Calculated properties

Compound  System  Method  Remark  Result
AlN  Si on the N site, charge 0, spin 1/2, about C1 symmetry, nucleus: N with 4 Al at 1.87 to 1.89 Å, 3.13 Å from the atom with the most spin  DFT-HSE06  -  isotropic ¹⁴N hfcc 4.11 MHz; nitrogen-14 anisotropic hyperfine parameter (A∥ − a)/2 1.31 MHz; ¹⁴N nuclear quadrupole coupling constant -0.57 MHz; asymmetry parameter η 0.85; Voronoi atomic spin population ρ 0.025 electrons; atomic s spin population ρ<sub>s</sub> (PAW sphere) 0.002 electrons
beta-Si<sub>3</sub>N<sub>4</sub>  interstitial Pt atom, charge -1, spin 1/2, about C3h symmetry, nucleus: N with 3 Si at 1.74 to 1.77 Å, 2.55 Å from the atom with the most spin, mean of 3 alike  DD-PBE0 on HSE06 geometries  this charge is never the stable one  isotropic ¹⁴N hfcc 13.4 MHz; nitrogen-14 anisotropic hyperfine parameter (A∥ − a)/2 4.29 MHz; ¹⁴N nuclear quadrupole coupling constant -1.63 MHz; Voronoi atomic spin population ρ 0.081 electrons
GaN  defect pair of a Ga vacancy and Si on the Ga site, charge -1, spin 1/2, about C1 symmetry, nucleus: N with 4 Ga at 1.94 to 1.96 Å, 2.97 Å from the atom with the most spin  DD-PBE0 on HSE06 geometries  -  isotropic ¹⁴N hfcc 4.37 MHz; nitrogen-14 anisotropic hyperfine parameter (A∥ − a)/2 2.09 MHz; ¹⁴N nuclear quadrupole coupling constant -0.05 MHz; Voronoi atomic spin population ρ 0.036 electrons
m-HfO<sub>2</sub>  defect pair of an interstitial N atom and F on the O site, charge +1, spin 1/2, on the O site with 3 Hf at a mean 2.08 Å, about C1 symmetry, nucleus: N with 1 O at 1.39 Å and 4 Hf at 2.20 to 2.92 Å, part of the defect and with the most spin  DD-PBE0 on HSE06 geometries  this charge is never the stable one  isotropic ¹⁴N hfcc 24.5 MHz; nitrogen-14 anisotropic hyperfine parameter (A∥ − a)/2 38.7 MHz; ¹⁴N nuclear quadrupole coupling constant -6.08 MHz; Voronoi atomic spin population ρ 0.721 electrons
zinc-blende BN  N vacancy, charge 0, spin 1/2, about D2d symmetry, nucleus: N with 4 B at 1.56 Å, 2.9 Å from the atom with the most spin, mean of 2 alike  PBEsol on HSE06 geometries  -  isotropic ¹⁴N hfcc 0.59 MHz; nitrogen-14 anisotropic hyperfine parameter (A∥ − a)/2 0.15 MHz; ¹⁴N nuclear quadrupole coupling constant -0.10 MHz; Voronoi atomic spin population ρ 0.001 electrons
sinoite (Si<sub>2</sub>N<sub>2</sub>O)  defect pair of a N vacancy and Al on the Si site, charge +1, spin 1/2, about C1 symmetry, nucleus: N with 3 Si at 1.69 to 1.74 Å, 1.69 Å from the atom with the most spin  r2SCAN on HSE06 geometries  this charge is never the stable one; not fully relaxed; in a test radical the isotropic part was over 25% off the all-electron value  isotropic ¹⁴N hfcc 13.8 MHz; nitrogen-14 anisotropic hyperfine parameter (A∥ − a)/2 2.96 MHz
ZnO  defect pair of an interstitial H atom and N on the O site, charge +1, spin 1/2, about Cs symmetry, nucleus: N with 1 H at 1.03 Å and 3 Zn at 1.98 to 2.30 Å, part of the defect and with the most spin  r2SCAN on HSE06 geometries  in a test radical the isotropic part was over 25% off the all-electron value  isotropic ¹⁴N hfcc 46.5 MHz; nitrogen-14 anisotropic hyperfine parameter (A∥ − a)/2 32.0 MHz